DFT results

When the reaction CH3NH* → CH2NH* + H* on Ru(10-15) is calculated with RPBE//rev-vdW-DF2 (remark: not checked against measurements), the reaction energy with each species adsorbed separately is -0.03 eV.